Relaxed structures from a DFT study of Sb substituting for Si at the coincidence interface of B20 CoSi(001) with N-terminated TiN(111)

They can include metastable forms and reference structures, such as a clean host or a free molecule. Learned potentials proposed many of the starting structures, and made any amorphous part.

A periodic cell (Co72N60SbSi71Ti45), relaxed in r2SCAN with the first 54 atoms held:
249
Lattice="8.7644 0 0 -4.3822 13.1466 0 0.7467 -0.1852 22.2947" pbc="T T T"
Ti 0.09 1.75 17.892
Ti 5.977 6.956 17.897
Ti 0.124 12.297 17.925
Ti 6.015 1.684 18.019
Ti 1.597 4.384 18.033
Ti 4.493 4.379 17.973
Ti 3.064 6.923 18.027
Ti 3.074 1.722 18.06
Ti 7.395 4.309 18.058
Ti 0.034 7.047 18.051
Ti 1.582 9.596 18.06
Ti 4.477 9.56 18.067
Ti -1.312 9.662 18.142
Ti -2.784 12.291 18.069
Ti 3.059 12.15 18.187
N 5.948 5.239 18.941
N 3.077 0.031 19.008
N 5.958 -0.015 18.958
N 1.532 2.603 18.969
N 4.574 2.638 19.04
N 7.462 2.602 19.043
N 3.011 5.203 19.038
N 0.084 5.272 19.012
N 8.906 0.105 19.114
N 4.559 7.703 19.064
N -1.406 7.953 19.092
N 0.186 10.664 19.104
N 1.567 7.877 19.211
N 3.033 10.432 19.178
N -2.846 10.471 19.238
Co 2.188 0.262 20.638
Si 5.327 7.133 20.629
Co -2.133 9.058 20.647
Co 2.132 9.245 20.639
Co 6.234 0.248 20.744
Si 5.294 2.733 20.652
Si 1.304 2.799 20.677
Si 0.887 11.247 20.675
Si -0.209 4.94 20.756
Co 2.172 4.979 20.778
Co 6.237 5.01 20.767
Si 1.281 7.085 20.806
Si -3.098 11.272 20.809
Si 8.546 0.301 20.894
Co 7.627 2.656 21.034
Co 3.392 11.308 21.538
Si 4.17 0.264 21.617
Si -0.113 9.065 21.648
Si 4.188 4.735 21.657
Co -0.956 6.961 21.7
Si 4.215 9.076 21.666
Co 3.294 2.582 21.787
Co 3.347 6.999 21.851
Co -1.056 11.274 21.852
Co 0.269 1.77 0.302
Co 4.812 1.875 0.51
Si 5.745 4.081 0.539
Si 1.22 4.103 0.638
Co 0.402 6.204 0.633
Co 4.805 10.547 0.627
Co 0.443 10.609 0.638
Si 1.305 12.819 0.609
Si -3.152 12.87 0.631
Co 4.809 6.248 0.678
Si 5.682 8.431 0.675
Si 1.274 8.491 0.72
Si 7.004 1.872 1.282
Si 2.659 1.847 1.483
Co -0.863 3.962 1.537
Co 3.568 4.003 1.546
Si -1.708 6.206 1.459
Si 2.647 10.671 1.469
Co 3.522 12.782 1.52
Si 2.669 6.242 1.558
Co -0.841 8.382 1.577
Co 3.548 8.415 1.599
Si -1.706 10.612 1.573
Co -0.843 12.783 1.554
Co 1.308 0.552 2.787
Co 5.712 0.559 2.762
Si 0.438 2.66 2.807
Si 4.863 2.67 2.807
Co 1.318 4.907 2.805
Co 5.723 4.904 2.785
Co 1.326 9.329 2.846
Co 5.703 9.307 2.849
Si 0.462 7.059 2.879
Si 4.859 7.058 2.879
Si 0.464 11.467 2.873
Si 4.832 11.456 2.86
Si 7.83 0.504 3.636
Si 3.465 0.49 3.671
Co 2.585 2.713 3.69
Co 6.974 2.712 3.693
Si -0.912 4.863 3.657
Si 3.475 4.863 3.666
Co -1.78 7.109 3.735
Co 2.595 7.118 3.743
Si -0.914 9.253 3.715
Si 3.456 9.273 3.711
Co 2.6 11.509 3.724
Co -1.787 11.496 3.751
Co 0.4 1.805 4.966
Co 4.79 1.803 4.971
Si 1.27 4.05 5.009
Si 5.655 4.035 5.009
Co 0.405 6.202 5.008
Co 4.781 6.191 4.998
Co 0.394 10.601 5.018
Co 4.769 10.593 5.024
Si -3.121 12.817 5.033
Si 1.263 8.447 5.069
Si 5.659 8.441 5.07
Si 1.261 12.813 5.051
Si 2.651 1.84 5.835
Si 7.02 1.849 5.842
Co -0.875 3.997 5.873
Co 3.513 3.98 5.867
Si -1.725 6.247 5.858
Si 2.641 6.259 5.869
Co -0.869 8.405 5.947
Co 3.498 8.406 5.938
Si -1.722 10.629 5.909
Si 2.614 10.656 5.891
Co -0.87 12.756 5.926
Co 3.489 12.76 5.913
Si 0.471 2.686 7.141
Co 1.341 4.918 7.146
Co 5.712 4.884 7.128
Co 1.335 0.527 7.155
Co 5.701 0.527 7.167
Si 4.828 2.633 7.234
Si 4.832 7.052 7.193
Co 5.728 9.319 7.191
Co 1.29 9.356 7.173
Si 4.846 11.479 7.209
Si 0.462 7.098 7.28
Si 0.411 11.451 7.396
Si 3.441 4.807 7.992
Si -0.912 4.857 8.033
Si 7.777 0.44 8.08
Si 3.484 0.488 8.091
Co 2.625 2.693 8.066
Co 6.978 2.749 8.084
Co -1.774 7.035 8.054
Si 3.331 9.275 8.082
Co 2.557 7.155 8.159
Si -0.838 9.231 8.203
Co -1.767 11.454 8.172
Co 2.408 11.563 8.41
Co 0.365 1.848 9.162
Co 4.723 6.066 9.216
Co 4.665 10.664 9.231
Co 0.453 6.108 9.319
Co 4.822 1.796 9.438
Si 1.306 4.016 9.36
Si 5.625 4.006 9.354
Si -3.171 12.898 9.401
Sb 5.527 8.421 9.642
Co 0.267 10.496 9.993
Si 7.087 1.843 10.214
Si 2.64 5.941 10.239
Si 1.154 8.206 10.153
Si 1.199 12.839 10.153
Si 2.312 1.875 10.349
Co -1.011 7.984 10.287
Co -1.106 12.89 10.272
Co 3.57 3.831 10.405
Co -0.69 4.004 10.375
Si 6.802 5.883 10.396
Si 2.693 10.427 10.369
Si -2.057 10.778 10.404
Co 3.607 12.863 10.389
Co 3.356 8.067 10.514
N 7.373 2.638 11.796
N 3.03 5.204 11.833
N 1.636 2.46 11.931
N 4.492 2.692 11.883
N 0.052 5.158 11.944
N 1.68 7.876 11.889
N 1.605 13.018 11.925
N 8.916 -0.055 12.019
N 6.021 5.415 11.971
N -2.729 10.507 12.007
N 0.175 10.527 11.986
N 3.049 -0.012 12.093
N -1.323 7.899 12.109
N 4.507 7.937 12.053
N 3 10.507 12.072
Ti 4.517 0.964 12.87
Ti 0.149 3.47 12.883
Ti 0.145 8.813 12.919
Ti 7.444 0.842 12.951
Ti 3.043 3.497 12.993
Ti 5.935 3.548 12.985
Ti 1.533 6.071 13.01
Ti 4.54 6.189 12.996
Ti -1.271 11.423 13.039
Ti 4.53 11.413 12.997
Ti 1.584 0.822 13.097
Ti -1.291 6.166 13.108
Ti 3.067 8.749 13.091
Ti 5.988 8.755 13.093
Ti 1.569 11.377 13.149
N 5.966 1.757 14.222
N 1.571 4.339 14.247
N 4.5 4.399 14.243
N 0.106 1.727 14.279
N 3.074 1.742 14.284
N 7.437 4.351 14.263
N 0.162 7 14.309
N 3.025 6.992 14.287
N 5.964 7.02 14.323
N -1.305 9.644 14.34
N 4.512 9.649 14.345
N -2.8 12.232 14.341
N 0.134 12.263 14.343
N 3.063 12.259 14.311
N 1.578 9.619 14.359
Ti 7.426 2.644 15.442
Ti 3.06 -0.001 15.51
Ti 5.986 0.032 15.485
Ti 1.585 2.623 15.482
Ti 4.519 2.619 15.475
Ti 0.125 5.215 15.528
Ti 3.05 5.257 15.466
Ti 5.961 5.269 15.483
Ti -1.304 7.901 15.525
Ti 1.581 7.877 15.534
Ti 8.871 -0.051 15.561
Ti 4.483 7.871 15.55
Ti -2.792 10.502 15.575
Ti 0.126 10.485 15.563
Ti 3.068 10.503 15.592
N 1.596 0.864 16.73
N 4.511 0.907 16.713
N 7.427 0.867 16.694
N 0.114 3.5 16.687
N 3.037 3.491 16.701
N 5.975 3.493 16.677
N -1.317 6.127 16.709
N 1.565 6.124 16.736
N 4.484 6.1 16.711
N 3.036 8.726 16.802
N 0.116 8.777 16.798
N 5.976 8.772 16.763
N -1.349 11.387 16.766
N 1.616 11.388 16.753
N 4.507 11.367 16.821

A periodic cell (Co72N60SbSi71Ti45), relaxed in r2SCAN with the first 54 atoms held:
249
Lattice="8.7644 0 0 -4.3822 13.1466 0 0.7467 -0.1852 22.2947" pbc="T T T"
Ti 0.09 1.75 17.892
Ti 5.977 6.956 17.897
Ti 0.124 12.297 17.925
Ti 6.015 1.684 18.019
Ti 1.597 4.384 18.033
Ti 4.493 4.379 17.973
Ti 3.064 6.923 18.027
Ti 3.074 1.722 18.06
Ti 7.395 4.309 18.058
Ti 0.034 7.047 18.051
Ti 1.582 9.596 18.06
Ti 4.477 9.56 18.067
Ti -1.312 9.662 18.142
Ti -2.784 12.291 18.069
Ti 3.059 12.15 18.187
N 5.948 5.239 18.941
N 3.077 0.031 19.008
N 5.958 -0.015 18.958
N 1.532 2.603 18.969
N 4.574 2.638 19.04
N 7.462 2.602 19.043
N 3.011 5.203 19.038
N 0.084 5.272 19.012
N 8.906 0.105 19.114
N 4.559 7.703 19.064
N -1.406 7.953 19.092
N 0.186 10.664 19.104
N 1.567 7.877 19.211
N 3.033 10.432 19.178
N -2.846 10.471 19.238
Co 2.188 0.262 20.638
Si 5.327 7.133 20.629
Co -2.133 9.058 20.647
Co 2.132 9.245 20.639
Co 6.234 0.248 20.744
Si 5.294 2.733 20.652
Si 1.304 2.799 20.677
Si 0.887 11.247 20.675
Si -0.209 4.94 20.756
Co 2.172 4.979 20.778
Co 6.237 5.01 20.767
Si 1.281 7.085 20.806
Si -3.098 11.272 20.809
Si 8.546 0.301 20.894
Co 7.627 2.656 21.034
Co 3.392 11.308 21.538
Si 4.17 0.264 21.617
Si -0.113 9.065 21.648
Si 4.188 4.735 21.657
Co -0.956 6.961 21.7
Si 4.215 9.076 21.666
Co 3.294 2.582 21.787
Co 3.347 6.999 21.851
Co -1.056 11.274 21.852
Co 0.272 1.766 0.301
Co 4.818 1.871 0.51
Si 5.75 4.075 0.537
Si 1.223 4.099 0.637
Co 0.407 6.201 0.629
Co 4.809 10.547 0.627
Co 0.449 10.61 0.637
Si 1.311 12.818 0.612
Si -3.147 12.869 0.637
Co 4.816 6.245 0.672
Si 5.688 8.431 0.672
Si 1.278 8.492 0.716
Si 7.01 1.864 1.286
Si 2.664 1.841 1.485
Co -0.855 3.951 1.536
Co 3.576 3.994 1.543
Si -1.699 6.199 1.453
Si 2.655 10.671 1.469
Co 3.531 12.778 1.527
Si 2.677 6.235 1.552
Co -0.831 8.38 1.573
Co 3.557 8.412 1.595
Si -1.696 10.614 1.573
Co -0.836 12.78 1.558
Co 1.321 0.543 2.798
Co 5.724 0.549 2.771
Si 0.449 2.649 2.812
Si 4.873 2.659 2.808
Co 1.331 4.896 2.802
Co 5.737 4.893 2.779
Co 1.34 9.328 2.841
Co 5.719 9.306 2.842
Si 0.476 7.053 2.868
Si 4.873 7.051 2.865
Si 0.477 11.465 2.877
Si 4.847 11.454 2.866
Si 7.844 0.492 3.649
Si 3.478 0.479 3.682
Co 2.597 2.699 3.697
Co 6.987 2.7 3.695
Si 3.489 4.849 3.659
Si -0.898 4.851 3.652
Co -1.761 7.101 3.717
Co 2.61 7.109 3.728
Si -0.894 9.251 3.709
Si 3.473 9.273 3.701
Co 2.615 11.503 3.73
Co -1.771 11.492 3.76
Co 0.414 1.791 4.976
Co 4.803 1.792 4.977
Si 1.284 4.037 5.008
Si 5.672 4.023 5.004
Co 0.427 6.19 4.99
Co 4.806 6.179 4.973
Si 5.685 8.433 5.043
Co 0.416 10.593 5.022
Co 4.792 10.583 5.027
Si 1.291 8.442 5.057
Si -3.106 12.8 5.06
Si 1.278 12.799 5.066
Si 2.66 1.824 5.85
Si 7.032 1.841 5.846
Si -1.699 6.24 5.835
Si 2.667 6.235 5.84
Co -0.855 3.99 5.875
Co 3.527 3.968 5.861
Co -0.833 8.392 5.929
Co 3.522 8.391 5.9
Si -1.692 10.624 5.925
Si 2.64 10.642 5.897
Co 3.509 12.744 5.942
Co -0.849 12.735 5.954
Co 1.356 4.916 7.141
Co 5.748 4.89 7.112
Co 1.344 0.508 7.174
Co 5.704 0.52 7.178
Si 4.842 2.641 7.229
Si 0.49 2.681 7.152
Si 4.87 7.051 7.151
Co 1.339 9.339 7.173
Co 5.78 9.269 7.162
Si 4.85 11.415 7.24
Si 0.496 7.092 7.255
Si 0.446 11.425 7.449
Si 3.468 4.81 7.991
Si -0.883 4.876 8.045
Co -1.746 7.048 8.032
Si 3.507 0.497 8.09
Si 7.753 0.486 8.086
Co 2.632 2.707 8.075
Co 6.99 2.772 8.067
Co 2.601 7.082 8.074
Si 3.402 9.169 8.06
Si -0.807 9.202 8.177
Co -1.719 11.393 8.236
Co 2.465 11.551 8.457
Co 0.349 1.904 9.191
Co 4.785 6.109 9.16
Co 4.736 10.414 9.226
Si 5.661 4.052 9.344
Co 0.497 6.164 9.314
Co 4.843 1.86 9.424
Si 1.331 4.075 9.371
Si 5.628 8.302 9.357
Sb -3.254 12.762 9.673
Co 0.297 10.435 9.986
Si 1.175 12.831 10.063
Si 7.057 1.942 10.226
Si 2.722 6.036 10.225
Co 3.61 8.119 10.243
Co -1.075 8.068 10.257
Si 1.237 8.162 10.29
Si 2.728 10.267 10.349
Co -0.993 13.024 10.315
Si 2.372 2.002 10.366
Co 3.603 3.911 10.402
Co -0.68 4.091 10.388
Si 6.749 5.978 10.402
Si -2.016 10.21 10.388
Co 3.347 12.982 10.582
N 7.368 2.69 11.814
N 3.019 5.258 11.832
N 1.627 2.475 11.949
N 4.489 2.731 11.877
N 1.68 13.022 11.87
N 0.054 5.181 11.954
N 6.013 5.43 11.979
N 1.535 7.852 12.034
N 4.467 7.929 11.989
N -2.729 10.489 11.978
N 0.167 10.529 11.989
N 3.011 10.525 12.044
N 3.042 -0.01 12.107
N 8.912 -0.049 12.074
N -1.348 7.888 12.095
Ti 4.535 0.975 12.788
Ti 0.144 3.492 12.896
Ti 7.439 0.864 12.995
Ti 3.036 3.518 12.986
Ti 5.933 3.578 12.994
Ti 1.513 6.094 13.015
Ti 4.515 6.213 12.984
Ti 3.055 8.742 13.004
Ti 0.095 8.821 12.977
Ti -1.28 11.423 13.013
Ti 4.536 11.393 13.041
Ti 1.587 0.835 13.124
Ti -1.314 6.174 13.127
Ti 5.953 8.743 13.066
Ti 1.568 11.372 13.129
N 5.956 1.759 14.218
N 4.488 4.414 14.244
N 0.105 1.741 14.293
N 3.081 1.753 14.278
N 1.567 4.347 14.258
N 7.429 4.361 14.271
N 0.135 7.002 14.34
N 3.014 7.003 14.293
N 5.949 7.029 14.32
N -1.331 9.646 14.347
N 4.494 9.638 14.331
N -2.797 12.228 14.34
N 0.138 12.262 14.326
N 3.059 12.259 14.315
N 1.574 9.627 14.354
Ti 3.058 -0.001 15.502
Ti 5.982 0.032 15.479
Ti 1.58 2.625 15.49
Ti 4.517 2.616 15.467
Ti 7.424 2.654 15.451
Ti 0.114 5.218 15.542
Ti 3.045 5.254 15.472
Ti 5.949 5.276 15.487
Ti -1.327 7.909 15.538
Ti 1.574 7.889 15.538
Ti 4.472 7.883 15.538
Ti 8.872 -0.053 15.568
Ti -2.795 10.506 15.573
Ti 0.113 10.496 15.566
Ti 3.056 10.502 15.587
N 1.598 0.863 16.733
N 4.509 0.906 16.71
N 7.422 0.868 16.695
N 0.111 3.502 16.693
N 3.035 3.496 16.7
N 5.969 3.495 16.678
N -1.322 6.13 16.713
N 1.563 6.13 16.739
N 4.478 6.106 16.711
N 1.611 11.387 16.75
N 3.032 8.73 16.801
N 0.11 8.783 16.798
N 5.966 8.776 16.765
N -1.353 11.389 16.768
N 4.501 11.367 16.821

A periodic cell (Co72N60SbSi71Ti45), relaxed in r2SCAN with the first 54 atoms held:
249
Lattice="8.7644 0 0 -4.3822 13.1466 0 0.7467 -0.1852 22.2947" pbc="T T T"
Ti 0.09 1.75 17.892
Ti 5.977 6.956 17.897
Ti 0.124 12.297 17.925
Ti 6.015 1.684 18.019
Ti 1.597 4.384 18.033
Ti 4.493 4.379 17.973
Ti 3.064 6.923 18.027
Ti 3.074 1.722 18.06
Ti 7.395 4.309 18.058
Ti 0.034 7.047 18.051
Ti 1.582 9.596 18.06
Ti 4.477 9.56 18.067
Ti -1.312 9.662 18.142
Ti -2.784 12.291 18.069
Ti 3.059 12.15 18.187
N 5.948 5.239 18.941
N 3.077 0.031 19.008
N 5.958 -0.015 18.958
N 1.532 2.603 18.969
N 4.574 2.638 19.04
N 7.462 2.602 19.043
N 3.011 5.203 19.038
N 0.084 5.272 19.012
N 8.906 0.105 19.114
N 4.559 7.703 19.064
N -1.406 7.953 19.092
N 0.186 10.664 19.104
N 1.567 7.877 19.211
N 3.033 10.432 19.178
N -2.846 10.471 19.238
Co 2.188 0.262 20.638
Si 5.327 7.133 20.629
Co -2.133 9.058 20.647
Co 2.132 9.245 20.639
Co 6.234 0.248 20.744
Si 5.294 2.733 20.652
Si 1.304 2.799 20.677
Si 0.887 11.247 20.675
Si -0.209 4.94 20.756
Co 2.172 4.979 20.778
Co 6.237 5.01 20.767
Si 1.281 7.085 20.806
Si -3.098 11.272 20.809
Si 8.546 0.301 20.894
Co 7.627 2.656 21.034
Co 3.392 11.308 21.538
Si 4.17 0.264 21.617
Si -0.113 9.065 21.648
Si 4.188 4.735 21.657
Co -0.956 6.961 21.7
Si 4.215 9.076 21.666
Co 3.294 2.582 21.787
Co 3.347 6.999 21.851
Co -1.056 11.274 21.852
Co 0.276 1.765 0.297
Co 4.824 1.872 0.502
Si 5.756 4.077 0.532
Si 1.228 4.101 0.634
Co 0.411 6.2 0.626
Co 4.814 10.542 0.62
Co 0.454 10.607 0.629
Si 1.315 12.816 0.604
Si -3.143 12.869 0.628
Co 4.821 6.244 0.669
Si 5.691 8.428 0.668
Si 1.281 8.49 0.713
Si 7.016 1.866 1.274
Si 2.675 1.84 1.477
Co -0.849 3.953 1.529
Co 3.584 3.995 1.538
Si -1.693 6.198 1.45
Si 2.66 10.665 1.462
Co -0.828 12.776 1.548
Co 3.536 12.774 1.514
Si 2.683 6.234 1.55
Co -0.826 8.375 1.568
Co 3.562 8.407 1.591
Si -1.69 10.605 1.565
Co 1.33 0.54 2.781
Co 5.736 0.547 2.755
Si 0.46 2.649 2.796
Si 4.887 2.66 2.794
Co 1.341 4.895 2.796
Co 5.748 4.892 2.773
Co 1.349 9.319 2.835
Co 5.728 9.297 2.836
Si 4.855 11.447 2.849
Si 0.485 7.049 2.866
Si 4.883 7.048 2.863
Si 0.486 11.456 2.862
Si 7.857 0.488 3.628
Si -0.886 4.85 3.646
Si 3.49 0.476 3.66
Co 2.609 2.7 3.678
Co 7.002 2.698 3.679
Si 3.502 4.851 3.653
Co -1.751 7.095 3.716
Co 2.621 7.105 3.726
Si -0.885 9.239 3.702
Si 3.481 9.262 3.696
Co -1.761 11.479 3.737
Co 2.626 11.492 3.712
Co 0.434 1.787 4.954
Co 4.826 1.789 4.951
Si 1.303 4.036 4.998
Si 5.694 4.023 4.994
Co 0.439 6.185 4.989
Co 4.822 6.176 4.975
Si 5.695 8.425 5.042
Co 0.432 10.58 5.002
Co 4.801 10.573 5.005
Si -3.091 12.794 5.026
Si 1.296 12.79 5.032
Si 1.303 8.432 5.057
Si 2.684 1.816 5.81
Si 7.058 1.831 5.825
Co 3.553 3.974 5.843
Si -1.685 6.239 5.84
Si 2.686 6.237 5.841
Co -0.838 3.987 5.867
Co -0.825 8.383 5.929
Co 3.539 8.387 5.904
Si -1.687 10.604 5.887
Si 2.653 10.631 5.885
Co -0.834 12.722 5.895
Co 3.527 12.734 5.9
Co 1.376 0.487 7.147
Co 5.751 0.487 7.136
Si 0.505 2.666 7.124
Co 1.373 4.917 7.131
Co 5.772 4.88 7.112
Si 4.885 2.624 7.183
Si 4.885 7.051 7.167
Co 1.354 9.326 7.169
Co 5.775 9.277 7.163
Si 4.855 11.42 7.209
Si 0.51 7.092 7.263
Si 0.464 11.404 7.397
Si 3.542 0.397 8.037
Co 2.658 2.713 7.977
Si 3.502 4.809 7.982
Si -0.868 4.867 8.039
Co -1.74 7.047 8.05
Si 7.805 0.41 8.069
Co 7.027 2.744 8.059
Co 2.623 7.081 8.086
Si 3.423 9.181 8.075
Co -1.737 11.371 8.137
Si -0.803 9.207 8.183
Co 2.486 11.505 8.401
Co 0.378 1.814 9.139
Co 4.814 6.096 9.173
Co 4.753 10.505 9.219
Co 4.893 1.755 9.303
Si 5.705 4.015 9.344
Si 1.326 4.076 9.32
Co 0.505 6.162 9.32
Si -3.172 12.726 9.338
Si 5.657 8.37 9.366
Co 0.358 10.437 9.996
Si 7.118 1.845 10.211
Si 2.748 6.032 10.229
Co 3.638 8.135 10.242
Co -1.062 12.659 10.236
Si 1.255 12.82 10.164
Sb 2.488 1.805 10.334
Co -1.066 8.107 10.263
Si 1.259 8.175 10.279
Si 2.767 10.316 10.348
Co 3.713 3.922 10.445
Co -0.671 4.05 10.373
Si 6.794 5.976 10.399
Si -2.014 10.412 10.37
Co 3.658 12.846 10.382
N 7.364 2.654 11.794
N 3.021 5.264 11.842
N 1.571 13.044 11.946
N 8.918 -0.03 12.02
N 4.463 2.702 11.966
N 0.042 5.182 11.957
N 6.018 5.434 11.971
N 1.538 7.856 12.026
N 4.466 7.933 11.991
N -2.745 10.489 11.988
N 0.168 10.531 11.983
N 3.048 0.024 12.051
N 1.595 2.528 12.094
N -1.355 7.895 12.09
N 2.988 10.527 12.058
Ti 0.116 3.507 12.924
Ti 7.428 0.851 12.95
Ti 4.5 0.965 13.003
Ti 3.021 3.549 13.026
Ti 5.919 3.564 12.973
Ti 1.505 6.106 13.015
Ti 4.523 6.223 12.989
Ti 3.051 8.748 13.006
Ti 0.088 8.832 12.965
Ti 4.526 11.415 12.977
Ti -1.292 11.463 12.959
Ti 1.553 0.834 13.148
Ti -1.319 6.183 13.126
Ti 5.951 8.76 13.061
Ti 1.557 11.394 13.136
N 5.968 1.771 14.239
N 0.089 1.725 14.305
N 3.06 1.754 14.318
N 1.552 4.363 14.281
N 4.492 4.418 14.257
N 7.419 4.363 14.279
N 0.132 7.007 14.34
N 3.012 7.009 14.293
N 5.947 7.035 14.32
N 4.491 9.643 14.328
N -1.335 9.65 14.343
N -2.804 12.228 14.329
N 0.115 12.269 14.333
N 3.054 12.26 14.305
N 1.567 9.626 14.359
Ti 7.412 2.64 15.444
Ti 3.047 -0.012 15.524
Ti 5.984 0.028 15.495
Ti 1.583 2.614 15.506
Ti 4.511 2.627 15.496
Ti 3.04 5.266 15.482
Ti 5.95 5.277 15.492
Ti -1.331 7.907 15.537
Ti 1.57 7.892 15.538
Ti 4.473 7.88 15.54
Ti 8.858 -0.057 15.566
Ti 0.114 5.221 15.552
Ti -2.802 10.506 15.564
Ti 0.104 10.505 15.554
Ti 3.054 10.5 15.58
N 1.589 0.859 16.738
N 4.505 0.906 16.715
N 7.423 0.864 16.702
N 0.104 3.506 16.695
N 3.031 3.498 16.713
N 5.971 3.498 16.686
N -1.323 6.135 16.715
N 1.559 6.133 16.742
N 4.477 6.109 16.714
N 1.608 11.388 16.748
N 3.03 8.733 16.799
N 0.108 8.788 16.794
N 5.965 8.777 16.762
N -1.359 11.387 16.769
N 4.498 11.364 16.818
